Computed values

When the (010) surface of Ti7WSnO (space group C2221) is calculated with DFT (r2SCAN), the γ_surf is 2.4 J/m2. We ran r2SCAN+rVV10 on Bi6Nb5Se16 (space group Cm) and found that its crystallographic density Dx is 7.76 g/cm3, its energy above the convex hull of competing phases is 23 meV atom⁻¹, its energy of cohesion is 4.12 eV/atom and its D(EF) is 0.42 per eV per atom. When interstitial hydrogen in Ni3Pr7 (space group P63mc) is calculated with DFT (r2SCAN) (remark: 4f moments left out), the binding energy of a single interstitial H atom is 0.77 eV, the effective volume of one added hydrogen atom is 6.5 Å³ and the change in total magnetization of the cell upon insertion of one H atom is 0.00 μB. When BaY2SnOS (space group P4/nmm) is calculated with r2SCAN+rVV10, the magnetic moment is 0.0 μ_B/atom. We ran DFT (r2SCAN) on Ta2O5 (space group C2/m) and found that its calculated bandgap is 2.9 eV. When Ta2O5 (phase not stated) is measured, the band gap is 4.2 eV (300 K). When B-V2O5 (space group C2/c) (element: O, face: (1 0 0)) is calculated with r2SCAN+U, the O vacancy formation energy E_vac at the surface is 1.85 eV. We ran hybrid DFT (HSE06) on Al2(CN2)3 (space group R-3c) and found that its calculated bandgap is 4.2 eV. We ran DFT (r2SCAN) on Ag2BaGeS4 (space group I-42m) and found that its high-frequency dielectric constant ε∞ (r2SCAN) is 6.00. We ran optB86b-vdW on Li4Rb2O3 (space group I4/mmm) and found that its crystallographic density Dx is 3.50 g/cm3 and its energy above the convex hull of competing phases is 31 meV atom⁻¹. When BiLaPbO6 (space group P312) (element: O) is calculated with DFT (r2SCAN), the O vacancy formation energy E_vac at the surface is -0.44 eV. We ran rev-vdW-DF2 on IrPtSe2IF (space group P-1) and found that its volume per atom is 25 Å3/atom. We ran DFT (r2SCAN) on Na2GeTeO6(0001) (space group R3) and found that its γ_surf is 0.4 J/m2. We ran DFT (r2SCAN) on HfSc2O5 (space group C2/c) and found that its incompressibility is 184 GPa. We ran DFT (r2SCAN) on alpha-Ga4GeO8 and found that its modulus of rigidity (G) is 82 GPa and its elastic modulus is 214 GPa. When ordered Li2Hg0.25Cd0.75S2 (space group Cmm2) is calculated with r2SCAN+rVV10, the formation energy from the elements is -1.1 eV/atom. When RbK6Li5Ba5Zn6GeF36 (space group Cm) is calculated with r2SCAN0, the volume per atom is 13 Å3/atom. We ran DFT (r2SCAN) on a neutral N vacancy in Mg2Cr3N5 (space group R-3m) (N-rich) and found that its energy of formation is 0.5 eV. When GaBe3Ti2(11-22) (space group P63/mmc) is calculated with DFT (r2SCAN), the γ_surf is 2.3 J/m2. We ran vdW-DF-cx on La2Cs2GeTe2 (space group R-3m) and found that its formation energy from the elements is -1.0 eV/atom. When Hf9Sc4S24 (space group C2/m) is calculated with r2SCAN+rVV10, the crystallographic density Dx is 5.08 g/cm3, the energy above the convex hull of competing phases is 28 meV atom⁻¹ and the energy of cohesion is 5.97 eV/atom. When Bi2InBa2F (space group P42/mcm) is calculated with r2SCAN+rVV10, the volume per atom is 34 Å3/atom. When LiSi2N3 (space group Cmc21) is calculated with DFT (LDA), the crystallographic density Dx is 3.07 g/cm3. We ran DFT (r2SCAN) on Ni4O7 (space group P3m1) and found that its crystallographic density Dx is 4.86 g/cm3, its energy above the convex hull of competing phases is 186 meV atom⁻¹ and its energy of cohesion is 4.29 eV/atom. When interstitial hydrogen in monoclinic GaTe (space group C2/m) is calculated with the study of a defect (r2SCAN+rVV10, against HSE06's band edges), the ΔHf of the defect at EF = E_VBM + Eg/2 in its most favorable growth limit is 1.66 eV.